Calculated properties

Task: estimate the PBEsol result for BaMg4O5 [C2/m, monoclinic].
Answer: formation energy from the elements -2.61 eV atom⁻¹

Task: estimate the BLYP result for Ca2Ga3Mg [R-3m, rhombohedral].
Answer: cell volume per atom 23.4 Å³ per atom